Calculated properties

PBEsol on r2SCAN geometries predicts that the point defect Au_{Mo} in molybdenum disilicide (space group I4/mmm) (remark: not checked against measurements; may not be converged with the cell's size) has a solution energy of Au relative to bulk Au and bulk Mo of 3.82 eV. HISS predicts that O₂ as a molecular interstitial in an amorphous oxide with cation composition Ga:Zn = 1:1 (site next to a void, relaxing at q = 0 to triplet O₂ with no O–metal bonds) (remark: a learned potential made the glass; not checked against measurements, and a related check on crystals missed; one site in one model) has an E_c − ε(0/-1) of 1.03 eV. rev-vdW-DF2 gives the elementary step CH₃NH* + * → CH₃N* + H* on Cu(111) a transition-state N–H bond length for the bond being broken of 1.62 Å, a magnitude of the imaginary frequency at the transition state in the rigid-slab approximation of 723 cm⁻¹, a Q_ads^TS (Bader, net) of -0.65 e and a ZPE difference between transition state and initial state of -0.23 eV. HSE06 ΔSCF on r2SCAN+rVV10 geometries gives a Hf atom (in C6H17HfN2O2; bonded to 2 N and 2 O, and to 2 O of the surface) of the adsorbed product of the step O-Hf(NEtMe)3* + H2O2 → O-Hf(NEtMe)2(OOH)* + HNEtMe (earlier: Hf(NEtMe)4 binds at O-H and loses NEtMe as HNEtMe) on SiO₂(101) (α-cristobalite, single SiOH: 4.9 nm⁻²) (surface coverage 0.61 nm⁻²) (remark: its lab check passed, but had no case like this; its calibration, in a metal, may not carry over; the product may have lower forms; less sure for a transition metal in a compound) a Hf 4f7/2 core ionization energy (relative to the vacuum level of the surface with no adsorbate, calibrated using one experimental peak) of 21.25 eV. RPBE//rev-vdW-DF2 gives CH₂CCO adsorbed on the Rh(111) surface (remark: the same calculation in rev-vdW-DF2 missed its lab check) an adsorption energy, with more negative values meaning stronger binding of -2.06 eV and a ΔE_f (vs. CH₄(g), H₂O(g), H₂(g)) of 4.65 eV. r2SCAN predicts that a Ga atom (neighbours O at 1.86, 1.93, 1.94 and 2.10 Å; H at 1.74 Å; nearest metal Zn at 3.14 Å; 1.74 Å from the defect) at interstitial H (charge -1; as H on metal; nearest metals Ga at 1.7 Å, Zn at 1.8 Å, Zn at 2.1 Å, Zn at 3.3 Å and Ga at 3.7 Å) in a-InGaZnO₄ (low density, 5.53 g/cc) (remark: such values missed their lab check; a learned potential made the glass; usually not the lowest form at this charge; includes a lasting rearrangement of the glass) has a ⁷¹Ga NMR quadrupolar coupling parameter C_Q of -7.6 MHz and a quadrupole asymmetry parameter η of 0.45. PBE0-D3(BJ)//ωB97X-D3(BJ) gives the gas-phase dissociative electron attachment e⁻ + SiH(NHMe) → SiH⁻ + NHMe (remark: not checked against measurements) a thermochemical threshold at 0 K of 2.84 eV. RPBE on r2SCAN+rVV10 geometries predicts that one Zr atom on free-standing graphene with a six-atom hole (one ring) whose 6 rim atoms each carry one H (remark: the same calculation in r2SCAN+rVV10 missed its lab check; a site away from the opening is lower) has a −ΔE_ads at the most stable site, relative to the free atom of 1.88 eV and an energy at the most stable site relative to an adatom on the pristine sheet of -0.49 eV. r2SCAN predicts that F on O's site in cubic Y2O3 (space group Ia-3) (in its lowest form at each charge) (remark: not checked against measurements) has a relaxation volume ΔV_rel of the +1 charge state, Fermi energy at the valence band edge of 1.0 Å³, a ΔV_rel (q = +1, E_F = E_C) of 5.3 Å³, a min. slope of formation energy vs. (001) biaxial tensile strain across orientational variants of the defect, q = +1, E_F = VBM of -13 meV/%, a maximum dE_f/dε over defect orientations for biaxial tensile strain in the (001) plane, q = +1, E_F at the VBM of -2 meV/%, a lowest slope of formation energy vs. tensile strain among defect orientations, uniaxial stress along [110], charge +1, Fermi level at the valence band maximum of -6 meV/% and an upper limit over orientations of the formation energy vs. tensile strain slope, uniaxial stress along [110], charge +1, Fermi energy at the valence band edge of 7 meV/%. HSE06 gives In-doped wurtzite GaN with In on 16.7% of cation sites (zero stress, one Ga₄₀In₈N₄₈ special quasirandom structure (SQS), single-domain) (remark: not checked against measurements) an e33 of 0.85 C m⁻², an e31 of -0.45 C m⁻², an e15 of -0.32 C m⁻² and an e31,eff of a substrate-clamped thin film of -0.68 C m⁻². HSE06 on r2SCAN geometries predicts that an O atom (neighbours Ga at 1.81 Å (which has 3 O), Ga at 1.86 Å (5 O), Zn at 2.00 Å (4 O); 3.15 Å from the defect) at an O vacancy (charge +1; the missing O was bonded to 2 Ga and 1 Zn; nearest metals Ga at 1.6 Å, Ga at 1.8 Å, Zn at 2.5 Å, Ga at 3.4 Å and Zn at 3.5 Å) in amorphous InGaZnO_x (In/Ga/Zn molar ratio 1/3/6) (remark: a learned potential made the glass; this form is never the stable one in HSE06) has a spin-up minus spin-down s-electron count in the atomic PAW sphere of 0.002 electrons and a n_p↑ − n_p↓ within the atomic PAW sphere of 0.061 electrons. HSE06 on r2SCAN geometries predicts that an O atom (bonded to 2 In and 1 Ga; 2.69 Å from the defect) at an O vacancy holding two H (charge 0; as two H on metals; the missing O was bonded to 3 In; nearest metals In at 1.7 Å, In at 2.3 Å, In at 2.3 Å, In at 3.1 Å and In at 3.6 Å) in amorphous InGaZnO_x (In/Ga/Zn molar ratio 10/1/1) (remark: such values missed their lab check; a learned potential made the glass) has a NQCC C_Q for ¹⁷O of 4.58 MHz. ωB97M-V//ωB97X-D3(BJ) gives the gas-phase dissociative electron attachment e⁻ + ZrEtCl2 → ZrEtCl + Cl⁻ (remark: not checked against measurements; a ground state's spin is unsure) a thermochemical threshold at 0 K of 1.81 eV. rev-vdW-DF2 predicts that MoOBr₃ adsorbate on Mo₃Si(110), Si-terminated (remark: some starts fell apart, so it may be short-lived) has a longest Mo-Br bond length in the adsorbate of 2.77 Å and a length of the Mo–O bond in the adsorbed state of 2.14 Å. B2GP-PLYP-D3(BJ)//ωB97X-D3(BJ) predicts that the gas-phase dissociative ionization e⁻ + BH(OEt) → BH⁺ + OEt + 2 e⁻ (remark: not checked against measurements; a structure keeps a stray imaginary mode) has a thermochemical threshold at 0 K of 14.72 eV. HSE06 on r2SCAN+rVV10 geometries gives a substrate-free ZrO₂ film 6 cation layers thick, cut parallel to the (100) plane of the non-polar Pbcn crystal (indexing cell 5.0 Å × 5.6 Å × 5.2 Å, H₂O uptake of 1 per 29 Å² per side) (remark: not checked against measurements; the Pbcn crystal isn't quite a minimum; sensitive to the arrangement of H; the k-mesh can miss a band edge) a bulk-referenced electron affinity (average of the two surfaces) of 1.81 eV. r2SCAN+rVV10//rev-vdW-DF2 predicts that MoBr2 adsorbed on Mo(321) (remark: the same calculation in rev-vdW-DF2 missed its lab check; some starts fell apart, so it may be short-lived) has a reaction energy of formation from solid molybdenum, gaseous HBr and gaseous H₂ of -4.65 eV. r2SCAN+rVV10 gives the reaction HfCp2Cl2 → Hf(C5H5)2Cl* + Cl* (HfCp2Cl2 = dichlorobis(cyclopentadienyl)hafnium) on bare C54-TiSi₂(001) slab (supercell area of 1.57 nm²) (remark: this method missed its lab check on barriers; the slab has a lower form) a ΔE_TS (vs. separated reactants) of -1.80 eV. one-shot HSE06 on r2SCAN+rVV10 orbitals and geometries gives a free-standing (110) film of 4 cation layers cut from rutile (P42/mnm) TiO2 (2×1 cell, with 2 NH3 taken up on each face per 38 Å² cell) (remark: not checked against measurements; sensitive to the arrangement of H; one-shot gaps come out too wide in this compound; the k-mesh can miss a band edge) a bulk-referenced electron affinity (average of the two surfaces) of 1.38 eV. r2SCAN-D4//ωB97X-D3(BJ) predicts that the gas-phase ion-pair formation e⁻ + SnMe3(OMe) → SnMe2(OMe)⁺ + CH3⁻ + e⁻ (remark: not checked against measurements) has a thermochemical threshold at 0 K of 9.33 eV. r2SCAN-D4/SMD//B3LYP-D4 with no outer waters gives the aqueous equilibrium [Ag(H2O)5]⁺ + SO4²⁻ ⇌ [Ag(SO4)(H2O)3]⁻ + 2 H2O (ligand, in any protonation state: sulfate) (remark: the same calculation in ωB97M-V/SMD missed its lab check; the method's mean absolute error on like measurements is 8.8 log units; a structure keeps a stray imaginary mode) a log10 of the complex formation constant at 25 °C of 7.4. r2SCAN ΔSCF on r2SCAN+rVV10 geometries predicts that a C atom (in C8H21N2Si; bonded to 3 H and C; one of 6 alike) of reacted SiH2(NHtBu)2 (split into C8H21N2Si (on Co and Si) and H (on Co and Si)) on bare CoSi2(111), ending in a Si-Co-Si trilayer (coverage 0.91 per nm²) (remark: its lab check passed, but had no case like this; other products may be lower) has a C 1s core-level binding energy relative to E_F (calibrated against one experimental peak) of 284.66 eV. RPBE//rev-vdW-DF2 predicts that the reaction WF2* + H* → WF* + HF* on Si-terminated tetragonal WSi2(112) (remark: this method puts whole depositions too far uphill) has a reaction energy for separately adsorbed reactants and products of 0.64 eV. B2GP-PLYP-D3(BJ)//ωB97X-D3(BJ) predicts that gaseous RhOCl (name: chlorooxorhodium) (remark: not checked against measurements; a ground state's spin is unsure; spin-contaminated) has an IE_ad of 10.20 eV. r2SCAN+rVV10 predicts that the reaction AsH2C(CH3)3(g) → AsHC(CH3)3* + H* (dissociative adsorption) at the two atoms of one dimer (bare Si and bare Si) on bare Si(001)-2×1 surface (surface supercell of 2.36 nm²) has a TS distance between the As and Si atoms that become bonded of 2.39 Å, a TS distance between the H and Si atoms that become bonded of 2.14 Å, a TS bond length of the As–H bond that is cleaved of 1.64 Å and a ν_i(TS), lower bound of 749 cm⁻¹. r2SCAN+rVV10//rev-vdW-DF2 predicts that the conversion of Ni(CH₃N(CH₃)CH₂CHN(CH₃)CH₃) to Ni plus CH₃N(CH₃)CH₂CHN(CH₃)CH₃ (all adsorbed) on a NiSi₂(111) slab terminated by Si atoms (remark: the same calculation in rev-vdW-DF2 missed its lab check; an earlier saddle may be higher) has an activation energy from the adsorbed reactant of 0.92 eV. HSE06 at r2SCAN's lattice predicts that a Cl_{C}-Si_{C} pair in 4H-silicon carbide (4H polytype, charge state +1, point group Cs) (remark: the structure may be metastable in r2SCAN) has an average distance between the defect Si atom and 4 neighboring Si atoms of 2.145 Å. r2SCAN+rVV10 gives a free-standing (111) film of 5 cation layers cut from polar orthorhombic (Pca21) Hf0.5Zr0.5O2 (polar axis c, Hf and Zr in alternate planes, with 1 H2O taken up on each face and 1 × (H⁺ taken off on the positive face and H⁺ added on the negative face) per 45 Å² cell) (remark: the same calculation in HSE06 missed its lab check; sensitive to the arrangement of H; the k-mesh can miss a band edge) an E_vac − E_VBM(bulk) at the positive polar surface of 6.97 eV and an E_vac − E_VBM(bulk) at the negative polar surface of 6.29 eV. r2SCAN gives Re on La's site in hexagonal La2O3 (space group P-3m1) (remark: the spin is unsure) an on-site magnetic moment of Re in the -4 charge state, integrated over the PAW sphere of 1.78 μB. transition-state theory on rev-vdW-DF2//r2SCAN+rVV10 predicts that the reaction Mo(CO)6 → Mo(CO)5* + CO at a full inhibitor layer of methanethiol (bound by MeSH + OH* → CH3S* + H2O; 4.5 per nm²), less one molecule per cell, on a-Al₂O₃ (7.2 OH/nm²) (1.11 nm² surface unit cell, gas-phase pressure of 10 Pa) (remark: not checked against measurements; from a constrained structure, not a true saddle; one patch of a glass that a learned potential made; the slab has a lower form; with estimated vibrations) has a common logarithm of the net per-site reaction rate in s⁻¹ at 150 °C, competition from other reactions ignored of -23.8, a common logarithm of the net per-site reaction rate in s⁻¹ at 250 °C, competition from other reactions ignored of -19.3 and a common logarithm of the net per-site reaction rate in s⁻¹ at 350 °C, competition from other reactions ignored of -16.3. ωB97M-V//r2SCAN+rVV10 predicts that the reaction Ga* + F* + HNMe2(g) → Ga(NMe2)* + HF(g) at a top Ga atom (originally bonded to 3 F and 2 O) on (010) surface of fluorinated β-Ga₂O₃, 11.6 F atoms/nm² (cell area 1.37 nm²) (remark: not checked against measurements; the surface is metastable, as it has a lower form) has a ligand uptake energy (negative = exothermic) of -0.54 eV. r2SCAN+rVV10 gives a polar o-phase (Pca21) HfO₂ (011) film with 8 layers of metal ions and vacuum on both sides (polar axis along c, 3 H₂O adsorbed on each surface per 37 Å² cell) (remark: this method missed its lab check; includes the effect of the field from its faces' net charge; rough, as the bare film leaves this phase) a ΔE_ads per H₂O vs. the bare slab (exothermic if negative) of -1.326 eV.